Computed values

At the DFT (r2SCAN) level, rhombohedral Ga4IrRh2Sr [R-3m] shows a formation enthalpy of -0.6 eV/atom.

At the DFT (r2SCAN) level, monoclinic Zn2InO6P [C2/c] shows a main component Vzz of the EFG tensor at Zn of -7.07 ×10²¹ V/m², a Zn quadrupolar asymmetry parameter ηQ of 0.38, an unsigned quadrupole coupling constant (QCC) of Zn of 20.9 MHz, a highest Zn NQR frequency of 6.09 MHz, a main component Vzz of the EFG tensor at In of 21.0 ×10²¹ V/m² and an In quadrupolar asymmetry parameter ηQ of 0.97.

According to r2SCAN+rVV10, GdTbAg2Te4 [Cmm2] has a Gd spin moment magnitude (with SOC, without Tb 4f moments) of 6.98 Bohr magnetons.

At the DFT (r2SCAN) level, monoclinic IrCu3La6Sr2O16 [C2/m] shows a modulus of rigidity (G) of 43.4 GPa, a Young's modulus E of 117 GPa, a Poisson's ratio ν of 0.35, a density ρ of 7.11 g/cm3, an incompressibility K of 133 GPa and an A^U of 1.0.

At the DFT (r2SCAN) level, trigonal Ga7Ag3Mg [P3m1] shows a spectral width of the hyperbolic regime of 0.00 eV and an interband ε2 averaged over 800–2500 nm of 89.

At the r2SCAN+rVV10 level, orthorhombic TaAuTe5 [Cmcm] shows a small-sphere absorption in water over the 400–700 nm range of 18 μm²/μm³ and a small-sphere absorption in water over the 700–1350 nm range of 5.3 μm²/μm³.

At the DFT (r2SCAN) level, orthorhombic CuBa2Si3 [Fddd] shows a bulk modulus B0 of 58 GPa.

According to r2SCAN+rVV10, monoclinic Ba2SiSe3S [P21/m] has a b-axis hole mass mh,b of 0.23 m0, a hole effective mass along c of 3.9 m0 and a hole effective mass perpendicular to the bc plane of 29 m0.

According to DFT (r2SCAN), tetragonal CoTa4Si [P4/mcc] has a formation enthalpy of -0.4 eV/atom.

According to DFT (r2SCAN), GaIrO4 [P21/c] has a mean atomic volume of 10 Å^3/atom.

According to r2SCAN+rVV10, triclinic C11H10ClCuN3O2 [P-1] has an energy above the ground-state hull of 224 meV/atom, an atomization energy per atom of 4.99 eV/atom and a density ρ of 1.90 g/cm3.

At the DFT (r2SCAN) level, monoclinic TlFrF2 [C2/m] shows a formation enthalpy of -2.3 eV/atom.

According to r2SCAN shifted to the HSE06 gap, YAgSe2 [P-3m1] has a static refractive index n(0) of 2.79, an optical dielectric constant of 7.78, a real refractive index (589 nm) of 3.17, a long-wavelength birefringence of 0.007, a refractive-index anisotropy at 589 nm of 0.005 and a direct absorption edge (α = 1 μm⁻¹) of 2.41 eV.

At the DFT (r2SCAN) level, CoNiP [F-43m] shows a R(450 nm) of 44 %, a R(550 nm) of 52 %, a R(633 nm) of 57 % and a R(650 nm) of 58 %.

According to DFT (r2SCAN), the Mössbauer signal from 121Sb nuclei in orthorhombic Rh3LaSb [Imma] has a Sb isomer shift relative to InSb of 2.08 mm/s, a Sb quadrupole coupling constant of -7.38 mm/s, a main component Vzz of the EFG tensor at Sb of 16.8 ×10²¹ V/m² and a Sb quadrupolar asymmetry parameter ηQ of 0.06.

At the DFT (r2SCAN) level, orthorhombic PdIr2Mg3GdLa2 [Amm2] shows a DOS at EF of 0.59 per eV per atom.

According to hybrid DFT (HSE06), rhombohedral NpAlO3 [R-3c] has a computed energy gap of 2.9 eV.

At the DFT (r2SCAN) level, triclinic Sn2GaKF8 [P-1] shows an electron DOS mass mde of 1.1 m0, an effective density of states for electrons at room temperature of 2.8e+19 cm⁻³, a gap to the next-higher conduction band of 1.19 eV, a hole effective mass mp* of 1.9 m0, a m*_DOS,h of 3.5 m0 and an effective DOS Nv (T = 300 K) of 1.6e+20 cm⁻³.

At the r2SCAN+rVV10 level, monoclinic ZrLiRbSe3 [P21/m] shows a conduction-band effective mass of 0.92 m0.

According to r2SCAN+rVV10, monoclinic NaNH3I [P21/m] has a m*h (21° off [10−1]) of 0.74 m0, a b-axis hole mass mh,b of 2.6 m0 and a m*h (5° off [101]) of 3.0 m0.

According to DFT (r2SCAN), Na2YHgF8 [P-1] has a VB1–VB2 splitting in the spin channel of the VBM of 0.14 eV.

According to DFT (r2SCAN), tetragonal In6ZnSr [P4/mmm] has a PDOS(EF) of strontium 4d orbitals per eV per atom of Sr of 0.23, a PDOS(EF) of zinc 3d orbitals per eV per atom of Zn of 0.005, a PDOS(EF) of indium 5s orbitals per eV per atom of In of 0.058 and a PDOS(EF) of indium 5p orbitals per eV per atom of In of 0.25.

At the DFT (r2SCAN) level, ScHf2Zr4 [R-3m] shows a mean net atomic charge of Sc from Bader analysis of 0.96 e, a mean net atomic charge of Hf from Bader analysis of -0.15 e and a mean net atomic charge of Zr from Bader analysis of -0.10 e.

According to DFT (r2SCAN), Mg4Sb2N [I4/mmm] has an imaginary part of the interband dielectric function at 0.5 eV of 37, an imaginary part of the interband dielectric function at 0.75 eV of 29, an imaginary part of the interband dielectric function at 1 eV of 10, an imaginary part of the interband dielectric function at 1.25 eV of 6.6, an imaginary part of the interband dielectric function at 1.5 eV of 3.1 and an imaginary part of the interband dielectric function at 2 eV of 2.6.